DFT results

- intermetallic Sc$_{5}$Ru$_{6}$Al (Immm): r²SCAN mean Bader charge (Sc) 1.48 e, mean Bader charge (Ru) -1.50 e, mean Bader charge (Al) 1.59 e